Formula & Case & Method & r(Ge–Cl) of the scissile bond [Å] & Mayer bond order of the reaction's scissile Ge–Cl bond & r(Al–H) of the scissile bond [Å] & Mayer bond order of the reaction's scissile Al–H bond & r(Ge–H) for the bond made in the reaction [Å] & Mayer bond index of the Ge-H bond that the reaction creates \\
\hline
exit-channel complex of the gas-phase GeH$_2$Cl$_2$ + AlH$_3$ → GeH$_3$Cl + AlH$_2$Cl ligand exchange & in the singlet electronic state & ωB97X-D3(BJ) & 3.43 & 0.06 & 3.27 & 0.00 & 1.52 & 0.95 \\